Formula  Space group  Case  Theory  Remark  Result
tantalum molybdenum silicide (Ta2MoSi2)  P4/mbm  -  DFT (PBEsol)  -  electronic DOS in a window of about ±0.2 eV centered on the Fermi energy 0.582 states/eV per atom; arithmetic mean of the Voigt and Reuss shear moduli 128.8 GPa; E_Hill 325.7 GPa; elastic modulus C11 405.4 GPa; elastic modulus C12 150.4 GPa; elastic modulus C13 166.5 GPa
intermetallic Cr8InGa  P4/m  [110]–[001] shear strain: +1.5%  DFT (r2SCAN)  -  electronic DOS in a window of about ±0.2 eV centered on the Fermi energy 0.099 states/eV per atom; maximum site-projected spin moment 2.353 Bohr magnetons
intermetallic RuFe3Cd4  P4/mmm  -  hybrid DFT (HSE06)  doubtful: the cell isn't fully relaxed  electronic DOS in a window of about ±0.2 eV centered on the Fermi energy 0.327 states/eV per atom; degree of spin polarisation around EF -21.51 %; maximum site-projected spin moment 3.366 Bohr magnetons
intermetallic SrYMg4Ir2  Amm2  -  hybrid DFT (HSE06)  -  electronic DOS in a window of about ±0.2 eV centered on the Fermi energy 0.450 states/eV per atom
Ti3SeTe5  P3m1  [1-100]–[11-20] shear strain: +4.5%  r2SCAN+D3(BJ)  -  electronic DOS in a window of about ±0.2 eV centered on the Fermi energy 0.406 states/eV per atom; strain energy 5.382 meV atom⁻¹; shear component of the stress tensor 1.529 GPa
tetragonal WB  -  -  TM  -  electronic DOS in a window of about ±0.2 eV centered on the Fermi energy 0.296 states/eV per atom
Sn3S3Se2Te  P3m1  (0001) biaxial strain, ε∥ = +1.6%, ε⊥ = 0  HSE06+D3(BJ)  doubtful: the average over energy may be far from the value at the Fermi level itself, and can even change the other way  electronic DOS in a window of about ±0.2 eV centered on the Fermi energy 0.078 states/eV per atom
PbSiC2  Pmm2  at 1.5 gigapascals  rev-vdW-DF2  -  electronic DOS in a window of about ±0.2 eV centered on the Fermi energy 0.340 states/eV per atom